Computed values

Q: What does r2SCAN on HSE06 geometries give for the Nᵢ defect in sapphire (Al₂O₃) (charge state +1, total spin 1, approximate point group C1) (remark: a lower, rearranged state exists; the ground state is unsure)?
A: The sum of Al atomic spin populations is 0.06 electrons, the sum of N atomic spin populations is 1.11 electrons and the sum of O atomic spin populations is 0.83 electrons.